First-principles data

Within transition-state theory on r2SCAN+rVV10, the reaction Hf(NMe2)4 → C8H23HfN4* + H* (by C-H scission; Hf(NMe2)4 = tetrakis(dimethylamido)hafnium) at a full inhibitor layer of acetic acid (bound by AcOH → C2H3O2* + H*; 3.2 per nm²), less one molecule per cell, on bare C54-TiSi2(001) (1.57 nm² cell, gas at 10 Pa) (remark: not checked against measurements; the slab has a lower form; with estimated vibrations) is found to have an Arrhenius parameter E_a for the rate constant from the adsorbed state at 250 °C of 1.06 eV, a log10(ν / s⁻¹) of the reaction out of the adsorbed state at 250 °C of 13.1, a base-10 logarithm of the unimolecular rate constant from the adsorbed state in s⁻¹ at 250 °C of 2.9, a lg(k_rev/s⁻¹), T = 250 °C of 10.1 and a lg of the reactive collision probability at the surface at 250 °C of -5.6.
Within HSE06 hybrid DFT, an added B atom (bonded to 1 O at 1.37 Å and 2 N at 1.47 to 1.53 Å; 1.6 Å into the amorphous Si4O5N2 from the interface) at a Si dangling bond (backed by two N and one O) with B in place of the Si (charge 0; 1.6 Å into the amorphous Si4O5N2 from the interface) in a stack of Si₄O₅N₂-covered Si(001) (remark: one small model of the interface) is found to have a net charge on B from ground-state IAO population analysis of 0.58 e.
CN adsorbed on Al/Ni-terminated NiAl(110) (slab cell with a surface area of 0.94 nm²) was studied in RPBE//rev-vdW-DF2 (remark: not checked against measurements; at best metastable in rev-vdW-DF2; lies above a mixture of thinner and denser layers in rev-vdW-DF2; may be far too high, as forms that rebuild the surface were set aside), where its adlayer energy of formation normalized per adsorbate, 11.7 adsorbates per nm², reference gases CH₄, NH₃ and H₂ equals 3.75 eV.
Within harmonic transition-state theory on r2SCAN+rVV10//rev-vdW-DF2, the reaction Al(CH3)2* + CuI* → Al(CH3)2I* + Cu* on Cu(111) (remark: the same calculation in rev-vdW-DF2 missed its lab check on barriers; the saddle is only one stage's, and another may be higher; DFT didn't follow the whole path) is found to have a log10(k_f/s⁻¹) at 200 °C, per site at unit coverages of 10.3, a log10(k_f/s⁻¹) at 300 °C, per site at unit coverages of 10.5, a log10(k_f/s⁻¹) at 400 °C, per site at unit coverages of 10.5 and a lg(k_rev/s⁻¹) at 300 °C, site-normalised, unit coverages of 11.2.
Within harmonic transition-state theory on r2SCAN+rVV10//rev-vdW-DF2, the reaction SiBr2* → SiBr* + Br* on Si-terminated TiSi(210) (axes b < c < a) (remark: the same calculation in rev-vdW-DF2 missed its lab check on barriers) is found to have a log10(k_1/s⁻¹), forward step, T = 200 °C of 10.8, a log10(k_1/s⁻¹), forward step, T = 300 °C of 11.2, a log10(k_1/s⁻¹), forward step, T = 400 °C of 11.4, a lg(k_rev/s⁻¹) at 300 °C, site-normalised, unit coverages of 11.5 and a log10 of the reaction probability per gas-surface collision at 300 °C of 0.0.
a free-standing (001) film of 6 cation layers cut from polar orthorhombic (Pca21) HfO2 (polar axis c, 1×2 cell, with 2 × (OH⁻ added on the positive face and H⁺ added on the negative face), doped with 1 Ta for Hf and 1 N for O per 52 Å² cell, dopants in the middle layers) was studied in r2SCAN on r2SCAN+rVV10 geometries (remark: not checked against measurements; sensitive to the arrangement of H; its sign can depend on which middle layer the dopants took), where its change in E_vac(positive polar face) − E_vac(negative polar face) due to doping equals -0.12 eV.
Within r2SCAN+rVV10, the reaction BuCN → C5H8N* + H* (by C-H scission; BuCN = pentanenitrile) on clean ruthenium (0001) surface (in-plane cell area 1.01 nm²) (remark: this method missed its lab check on barriers) is found to have an activation barrier from the adsorbed state of 0.75 eV and an E_TS − E(separated reactants) of -1.73 eV.
Within LAK on r2SCAN geometries, an O atom (bonded to 1 In and 2 Ga at 1.87 to 2.11 Å) (the lower in coupling of 2 such) in amorphous In-Ga oxide (In:Ga = 1:5) (defect-free, quenched sample 1) (remark: such values missed their lab check; a learned potential made the glass) is found to have a ¹⁷O quadrupole coupling C_Q (eQV_zz/h) of 4.03 MHz.
An interstitial B atom in WSi₂ (tungsten silicide) (space group #139) was studied in r2SCAN meta-GGA, where its relaxation volume in a 225-site supercell equals 6.8 Å^3, its nearest defect atom–Si distance equals 1.99 Å and its Bader charge of the B defect atom equals -2.34 e.
Within r2SCAN on r2SCAN+rVV10 geometries, intact adsorbed EtSH on amorphous SiO₂ with 4.1 OH groups/nm² (adsorbate coverage of 0.69 per nm²) (remark: one small patch, and a learned potential made the glass; the surface is metastable, as it has a lower form) is found to have an E_vac(with adsorbate) − E_vac(without adsorbate) of 0.14 eV.
oxygen interstitial (O_i) in a-In-Ga-Zn-O with In:Ga:Zn = 2:1:3 (site geometry at q = 0: peroxide, O(1)–In 2.09, 2.19 Å, O(2)–In 2.20 Å, O(2)–Zn 2.24 Å) was studied in HISS (remark: a learned potential made the glass; not checked against measurements, and a related check on crystals missed; a single hole may be bound too weakly; one site in one model), where its (0/-1) thermodynamic transition level below the conduction band edge equals 1.24 eV, its (-1/-2) thermodynamic transition level below the conduction band edge equals 1.37 eV, its (0/-1) thermodynamic transition level above the valence band edge equals 1.93 eV and its (-1/-2) thermodynamic transition level above the valence band edge equals 1.79 eV.
a tetragonal P4mm BaTiO₃(001) slab between two TiN(001) contacts held at the same potential (16 cation planes thick, ending in TiO2 below and BaO above, rock-salt TiN strained to fit the film, abrupt single-domain model, polarized away from the top interface, planes counted from the interface that the polarization points away from) was studied in r2SCAN+rVV10 (remark: not checked against measurements; the electrode is strained by up to 6.1%), where its average Bader charge of the cations in cation plane 7 equals 1.56 e, its average Bader charge of the cations in cation plane 8 equals 2.27 e, its average Bader charge of the cations in cation plane 9 equals 1.56 e, its average Bader charge of the cations in cation plane 10 equals 2.28 e, its average Bader charge of the cations in cation plane 11 equals 1.56 e and its average Bader charge of the cations in cation plane 12 equals 2.28 e.
Within HSE06 on r2SCAN+rVV10 geometries, a free-standing (001) film of 6 cation layers cut from tetragonal (P42/nmc) HfO2 (indexed on a 3.6 × 3.6 × 5.2 Å cell, at -1.5% biaxial strain, bare) (remark: this method missed its lab check; the k-mesh can miss a band edge) is found to have a depth of the bulk valence band maximum below the average of the two surface vacuum levels of 9.05 eV.
Within DFT (PBEsol), O migration by the interstitial mechanism in NiSi2 (space group Fm-3m) (path: the lowest for long-range travel) (remark: not checked against measurements) is found to have a lowest eigenvalue of the saddle-point elastic dipole tensor relative to the orientation-averaged ground state (positive for lattice expansion) of -8.3 eV, a middle principal value of the elastic dipole difference between the transition state and the orientational average of the ground state, positive for expansion of -2.4 eV and a maximum eigenvalue of the elastic dipole difference P_saddle − ⟨P_gs⟩, with ⟨ ⟩ the average over orientations (positive = expansive) of 2.6 eV.
Within transition-state theory on HSE06-D3(BJ)//r2SCAN+rVV10, HfCl4 adsorbed on a full inhibitor layer of bis(dimethylamino)dimethylsilane (bound by SiMe2(NMe2)2 + H* → SiC4H12N* + C2H7N; 1.8 per nm²), less one molecule per cell, on amorphous Al₂O₃ with 7.2 OH/nm² (in-plane cell area 1.11 nm²) (remark: not checked against measurements; one patch of a glass that a learned potential made; the slab has a lower form; with estimated vibrations) is found to have an Arrhenius E_des for intact molecular desorption at 250 °C of 2.77 eV, a base-10 logarithm of the rate constant for desorption of the intact molecule in s⁻¹ at 150 °C of -16.0, a base-10 logarithm of the rate constant for desorption of the intact molecule in s⁻¹ at 250 °C of -9.6 and a base-10 logarithm of the rate constant for desorption of the intact molecule in s⁻¹ at 350 °C of -5.4.
Ru_5 on fully CH₃-terminated Si(111) (one CH₃ on each top Si atom) (most stable configuration found, no reaction with the surface) was studied in DFT (PBEsol) (remark: the same calculation in r2SCAN+rVV10 missed its lab check; may include a change of the surface itself; an atom lies within the surface; includes the cost of raising sunken adatoms to the surface), where its island binding energy per atom with respect to well-separated adatoms (> 0 if bound) equals -1.95 eV and its detachment energy of one atom to an isolated adatom equals -0.20 eV.